Rh3FeZr8 in C222, orthorhombic by r2SCAN → electronic DOS at the Fermi energy 1.17 per eV per atom